Simulation summary

* an O vacancy with added H near the interface of Al-doped HfO2/SiO2 on Si(001), 0.5 Å into the amorphous SiO2 from interface 2, the first interface of SiO2 with HfO2: r2SCAN (remark: one site in one model; one charge is only metastable; includes a wider rearrangement of the stack; the same calculation in HSE06 missed its lab check) thermodynamic transition level ε(+1/0) relative to the Si valence band maximum 1.80 eV
* ZnO (zinc oxide), V$_\text{O}$-Ag$_\text{Zn}$ complex, charge +2, spin 1/2, about Cs symmetry, nucleus: Zn with 4 O at 1.96 to 1.98 Å, 3.52 Å from the atom with the most spin: DD-PBE0 on HSE06 geometries C$_Q$(⁶⁷Zn) 3.43 MHz, Voronoi spin population of the atom 0.005 electrons
* bare GaN(10-10) surface, ordered monolayer of the sulfonic acid C4H10O3S (R-SO3H → RSO3* + H*, R = butyl, H* on a surface anion), 3.04 × 10¹⁴ molecules/cm², 1 per cell: r²SCAN+rVV10 on rev-vdW-DF2 geometries (remark: not checked against measurements) energy of reaction per attached molecule starting from the unfunctionalised substrate and the gas (negative if downhill) -4.47 eV
* interstitial H near the Al$_2$SiO$_5$/GaN(0001) interface, 1.8 Å into the GaN from interface 1, the Ga face, (0001), of GaN against Al2SiO5, bonded to 1 N at charge +1, bonded to 1 Ga at charge -1, Fermi level at the VBM of GaN, against H2 molecules: HSE06 (remark: one site in one model; not checked against measurements) formation energy, charge state +1 -1.24 eV
* one bromine atom introduced into the amorphous W$_2$N structure, averaged over cells, excluding ZPE: RPBE on rescaled r²SCAN geometries (remark: not checked against measurements; the glass itself settled at a saddle, which makes this unsure; an unconverged hop may be higher; leaves out a cell with no converged saddle; for H in metallic glasses such barriers are mostly above the measured ones; a learned potential made the glass) activation energy Q$_p$ for permeation from gaseous Br$_2$ on a per-atom basis 5.64 eV
* hexagonal La2O3 (space group P-3m1), Cu on La's site, charge -1, spin 1/2, about Cs symmetry, nucleus: O with 1 Cu at 1.93 Å and 3 La at 2.37 to 2.49 Å, 1.93 Å from the atom with the most spin, mean of 2 alike: DD-PBE0 on HSE06 geometries ¹⁷O Fermi contact term -31.2 MHz, anisotropic ¹⁷O hyperfine coupling constant b (A∥ = a + 2b) -11.9 MHz, nuclear quadrupole coupling constant of ¹⁷O -3.25 MHz, Voronoi spin population of the atom 0.068 electrons
* SiIN(CH$_3$)$_2$ on the Si/Ti-terminated (0001) surface of Ti$_5$Si$_3$: r²SCAN+rVV10//rev-vdW-DF2 (remark: the same calculation in rev-vdW-DF2 missed its lab check; run without spin, with rev-vdW-DF2's change with spin added; the program warned about an electronic state) E$_f$ vs. CH$_4$(g), NH$_3$(g), SiH$_4$(g), HI(g) and H$_2$(g) -1.78 eV
* reaction Ru(CH3)F4* + H* → RuF4* + CH4* on the Al/Ru-terminated RuAl(110) surface: rev-vdW-DF2 (remark: this method puts whole depositions too far uphill) energy change of the surface reaction, each species adsorbed on its own -0.26 eV
* low-density amorphous InGaZnO$_4$ (5.24 g/cm³), In atom (neighbours O at 2.03, 2.03, 2.13, 2.14 and 2.63 Å; nearest metal In at 3.36 Å; 5.6 Å from the defect) at an O vacancy holding one H (charge 0; as H on metal; the missing O was bonded to 2 Ga and 1 Zn; nearest metals Ga at 1.8 Å, Ga at 1.8 Å, In at 3.0 Å, Zn at 3.1 Å and Zn at 4.0 Å): r2SCAN (remark: a learned potential made the glass; this form is never the stable one in HSE06) spin-up minus spin-down s-electron count in the atomic PAW sphere 0.001 electrons, p contribution to the atom's net spin in its projector augmented-wave (PAW) sphere 0.000 electrons, n$_d$↑ − n$_d$↓ in the atom's PAW sphere 0.001 electrons
* monoclinic ZrO2 (space group P21/c), Cl on O's site next to Si on Zr's site, charge 0, spin 1/2, on the O site with 3 Zr at a mean 2.09 Å, about C1 symmetry, nucleus: O with 4 Zr at 2.12 to 2.31 Å, 2.12 Å from the atom with the most spin: HSE06 (remark: this charge is never the stable one) ¹⁷O Fermi contact term 1.26 MHz, anisotropic ¹⁷O hyperfine coupling constant b (A∥ = a + 2b) -6.47 MHz, nuclear quadrupole coupling constant of ¹⁷O 0.28 MHz, η 0.64, Voronoi spin population of the atom 0.073 electrons, l = 1 component of the spin population in the atom's PAW sphere 0.015 electrons
* rock salt GaN with Be on 12.5% of the cation sites and Ge on 12.5% of the cation sites, stress-free, one quasi-random Ga36Be6Ge6N48 cell: r²SCAN+rVV10 ECN of N 4.9, mean bond length of nitrogen atoms 2.019 Å
* amorphous multicomponent oxide with In, Ga and Zn cations in a mole ratio of 1:2:1, O atom (neighbours Ga at 1.88 Å (which has 4 O), Zn at 1.98 Å (4 O), Zn at 2.04 Å (4 O), In at 2.48 Å (6 O)), pristine, quenched model 6, 1 eV broadening, energies calibrated against the measured ZnO peak: r²SCAN with half a core hole (remark: not checked against measurements; a learned potential made the glass) O K-edge XAS cross section at the maximum of the sole peak 1.42 Mb